{"formula": "Mo₂Ti₂CN", "sg": "No. 119", "case": "P atom occupying a N lattice site, 1 in 5", "xc": "WC", "near-Fermi-level density of states (DOS, window half-width ≈ 0.4 eV) [states/eV per atom]": 0.682}